DFT results

Within PBEsol, a V_Ge[0] center (site 1 of 8) in Sn₅Ge₈Si (Cm) (42-atom simulation cell) is found to have a density of electronic states g(E) within roughly 0.4 eV on either side of the Fermi level of 0.188 states/eV per atom.
Ta substituting for Nb (site 2 of 2) in Nb2Mo2S3Se5 (P3m1) (1 in 6) was studied in LDA, where its density of electronic states g(E) within roughly 0.4 eV on either side of the Fermi level equals 0.456 states/eV per atom.
A V_Mg[0] center (site 2 of 4) in Mg₇CuO₈ (P4/mmm) (64-atom simulation cell) was studied in HSE06, where its density of electronic states g(E) within roughly 0.4 eV on either side of the Fermi level equals 0.107 states/eV per atom.
UFe₈Al₄ (I4/mmm) was studied in BEEF-vdW (remark: doubtful), where its density of electronic states g(E) within roughly 0.4 eV on either side of the Fermi level equals 1.036 states/eV per atom, its spin polarization near the Fermi level equals -22.80 % and its largest local magnetic moment (spin contribution) equals 2.135 μB.